r²SCAN gives RhMn4Nb (No. 216) a main component Vzz of the EFG tensor at Nb of -1.58 ×10²¹ V/m², an electric field gradient asymmetry η at the niobium nucleus of 0.00, a magnitude of the Nb quadrupole coupling constant of 12.2 MHz, a highest ν_NQR(Nb) of 2.04 MHz, a main component Vzz of the EFG tensor at Mn of 1.45 ×10²¹ V/m² and an electric field gradient asymmetry η at the manganese nucleus of 0.50.